Calculated properties

With r2SCAN, we obtain for Mg4VO5 (space group R-3m) a shear modulus of 129 GPa and a Young's modulus of 310 GPa.

Calculations on the (1-10) face of triclinic LiGeSbTe$_3$ (space group P1) with r2SCAN yield a surface energy of 0.2 J/m².

With r²SCAN, against HSE06's band edges, we obtain for the H interstitial ($\mathrm{H_{i}}$) in orthorhombic Mg$_2$SnGeN$_4$ (space group Pmn2$_1$) a formation energy of interstitial H⁺ at the valence-band top of -0.79 eV.

Calculations on Y6Co2In (space group Immm) with PBEsol yield a volume of 24 Å³ per atom.

With r²SCAN+U, we obtain for cubic cobalt gallate (space group Fd-3m) a bulk modulus of 197 GPa.

With r²SCAN+rVV10, we obtain for hexagonal aluminium monosulfide (space group P6$_3$/mmc) a shear modulus of 21 GPa and a Young's modulus of 53 GPa.

Calculations on hexagonal MnNiGe (space group P6$_3$/mmc) with r2SCAN yield a largest atomic moment of 3.76 μB, a magnetisation of 0.00 T, a size of the spin polarisation at Fermi level of 0.00 % and a lead of parallel spins over the best other order of -17 meV per magnetic atom.

With r2SCAN, we obtain for ZrFe2Si2 (space group I4/mmm) (no spin) a density of 6.34 g/cm³, a cohesive energy of 5.35 eV/atom and a states at Fermi level of 0.517 per eV per atom.

With r2SCAN, we obtain for tetragonal Gd$_3$InSi (space group I4/mcm) a bulk modulus of 62 GPa.

Calculations on Ca16Al24Cr3MoO64 (space group I-4) with r2SCAN yield a volume of 15 Å³ per atom.

Calculations on tetragonal Bi$_7$FeGa$_{16}$S$_{32}$ (space group I4) with r2SCAN yield a volume of 24 Å³ per atom.

Calculations on triclinic MgV$_4$O$_{10}$ (space group P-1) with r²SCAN+U yield a net moment of 0.0 μB per atom.

Calculations on monoclinic Zr$_8$O$_2$N$_3$ (space group C2/m) with RPBE yield an adsorption energy of H by RPBE of -1.19 eV.

With r2SCAN, we obtain for TiNbC (space group P3m1) (no spin) a volume of 14 Å³ per atom.

Calculations on rhombohedral V$_3$MoO$_6$ (space group R3) with r2SCAN yield a bulk modulus of 213 GPa.

With the study of adsorption in HSE06+D4 (starting from r²SCAN's structures), we obtain for the (111) face of cubic Rh$_3$Ir (space group Pm-3m) an adsorption energy of H by HSE06+D4 of -0.813 eV.